First-principles data

r²SCAN predicts that HfTiB4 (space group P6/mmm) has a net magnetic moment μ of 0.0 Bohr magnetons per atom.